First-principles data

Q: What does r2SCAN meta-GGA give for In3Rh4Sc (001) [No. 139]?
A: The specific surface energy is 1.68 J/m^2.

Q: What does r2SCAN meta-GGA give for N2TaZr3 (011) [No. 63]?
A: The specific surface energy is 2.15 J/m^2.

Task: estimate the r2SCAN meta-GGA result for LaN2Nb (103) [No. 62].
Answer: specific surface energy 1.53 J/m^2

Q: What does r²SCAN+rVV10 give for the (11-20) surface of Pd15P2 [R-3]?
A: The specific surface energy is 1.85 J/m^2.

Q: What does r2SCAN meta-GGA give for NpO12Sc6 (0001) [No. 148]?
A: The specific surface energy is 0.93 J/m^2.

Task: estimate the r²SCAN+rVV10 result for hexagonal GaN (21-30).
Answer: specific surface energy 2.19 J/m^2

Q: What does r²SCAN+rVV10 give for Cs2O4W (201) [No. 62]?
A: The specific surface energy is 0.37 J/m^2.

Task: estimate the r2SCAN meta-GGA result for the (0001) surface of MnCuGa [P63/mmc].
Answer: specific surface energy 1.49 J/m^2

Q: What does r2SCAN meta-GGA give for Ca2Ge3O8 (110) [No. 12]?
A: The specific surface energy is 0.98 J/m^2.

Task: estimate the r²SCAN+rVV10 result for SnTa3 (221) [No. 223].
Answer: specific surface energy 2.47 J/m^2

Q: What does r2SCAN meta-GGA give for Mo3Ta2 (110) [No. 139]?
A: The specific surface energy is 2.96 J/m^2.

Q: What does r2SCAN meta-GGA give for Fe5Sn (111) [No. 65]?
A: The specific surface energy is 1.77 J/m^2.

Q: What does r²SCAN+rVV10 give for BrI2In (10-1) [No. 1]?
A: The specific surface energy is 0.22 J/m^2.

Task: estimate the r2SCAN meta-GGA result for AlO6Y3 (221) [No. 36] (remark: may be polar).
Answer: specific surface energy 1.33 J/m^2

Q: What does r²SCAN+rVV10 give for the (311) surface of TiV2O4 [Fd-3m] (remark: may be polar)?
A: The specific surface energy is 1.81 J/m^2.

Q: What does r2SCAN meta-GGA give for Fe5Ti (210) [No. 216]?
A: The specific surface energy is 2.54 J/m^2.